orthorhombic TaW$_{4}$Ti$_{3}$ (No. 65); PW91; volume per atom 16.5 Å³/atom